Calculated properties

* zero-bias (short-circuit) wurtzite AlN(0001) capacitor with two SrO-terminated SrVO3(001) contacts, 8 cation planes thick, cubic perovskite SrVO3 strained to fit the film, single domain: r2SCAN+rVV10 (remark: not checked against measurements; an electrode reconstructed; an interface reacted; a band edge is near the Fermi level in r2SCAN+rVV10, so carriers may spill into the film) polarisation along the film normal at mid-thickness as a proportion of its bulk value 88 %
* β-Si3N4(0001) slab carrying 6.0 OH and 6.0 NH surface groups per nm², reaction N-H* + Mo(C6H6)2 → N-Mo(C6H6)(C6H6·H)*, surface cell area 1.50 nm², p = 10 Pa: transition-state theory on optB88-vdW//r2SCAN+rVV10 (remark: r2SCAN+rVV10 missed its lab check on sticking probabilities; a higher saddle may lie on the way; a lower path may exist; from a constrained structure, not a true saddle; its electronic state is in doubt; the path was followed in a higher electronic state; the saddle may be that of another motion; the slab has a lower form; with estimated vibrations) lg(k/s⁻¹) for the reaction starting from the adsorbed state, 250 °C -13.8
* wurtzite AlN alloyed with Zn and Ti at 16.7% and 16.7% of the cation sites, respectively, unstressed single-domain crystal, disorder represented by a single Al32Zn8Ti8N48 quasirandom cell: r2SCAN+rVV10 (remark: this method missed its lab check) piezoelectric charge coefficient (d33) 8.0 pm/V, piezoelectric charge coefficient (d31) -3.1 pm/V, piezoelectric charge coefficient (d15) -2.4 pm/V, effective d33,f of a film clamped by its substrate, along c 5.42 pm/V
* a-Ga2O3 with interstitial H, E_F at the CBM, referenced to ½H2: HSE06 (relaxed in HSE06) (remark: a learned potential made the glass; not checked against measurements) SD of E_form over sites (charge state +1) 0.19 eV, SD of E_form over sites (charge state -1) 0.35 eV, standard deviation of the formation energy over sites in charge state -1 (only hydride configurations counted for charge -1) 0.36 eV